First-principles data

Crystal; Symmetry; Functional; Shear modulus [GPa]; Elastic modulus [GPa]
cubic ZnOsHf2; No. 225; r²SCAN; 69; 183
rhombohedral VTi3C4; No. 166; r²SCAN; 208; 499
cubic ZnHf3N; No. 221; r²SCAN; 72; 189
rhombohedral CuLaO3; -; r²SCAN+U; 71; 187